crystal & system & functional & remark & adsorption energy of the intact molecule, negative when bound [eV] \\
\hline
OH-terminated amorphous SiO2 (4.1 OH nm⁻²) & methoxo(methyl)bis(methylcyclopentadienyl)hafnium adsorbed on a full inhibitor layer of (dimethylamino)trimethylsilane (bound by SiMe3(NMe2) + H* → SiC3H9* + C2H7N; 2.8 per nm²), less one molecule per cell,, A = 1.45 nm² per cell & r2SCAN+rVV10 & not checked against measurements; one patch of a glass that a learned potential made; the slab has a lower form & -1.00 \\
amorphous TiO2 with 4.1 OH per nm² & (dimethylamino)trimethylsilane adsorbed, 1.46 nm² cell & optB88-vdW//r2SCAN+rVV10 & not checked against measurements; one patch of a glass that a learned potential made & -1.27 \\